Simulation summary

gas-phase ion-pair formation e⁻ + SbCl3(SMe2) → SbCl2(SMe2)⁺ + Cl⁻ + e⁻ by CCSD(T)//ωB97X-D3(BJ) (remark: not checked against measurements) → thermochemical threshold at 0 K 6.22 eV